Calculated properties

compound, symmetry, system, theory, remark, total energy with respect to the P63/mmc structure [meV per atom]
wurtzite BN, -, -, non-SCC DFTB+LJ (tight binding), doubtful: it includes the strain energy of another functional's geometry, 390.2
6H-GeC, P63mc, started as P63mc, GFN1-xTB (tight binding), -, -147.2
HfN, F-43m, -, PET-MAD-S 1.6 (machine-learned potential), -, 247.3
FeS, P4/nmm, -, SevenNet-l3i5 (machine-learned potential), doubtful: it includes the strain energy of another functional's geometry, -267.3
delta3-MoN, -, -, LDA, doubtful: it includes the strain energy of another functional's geometry, -7.17
Ag, Im-3m, -, GGA-PBE, doubtful: it includes the strain energy of another functional's geometry, 31.72
Hf2N2S, P-3m1, -, LDA, doubtful: it includes the strain energy of another functional's geometry, 18.42
BaCO3, R32, -, GGA-PBE, -, -43.97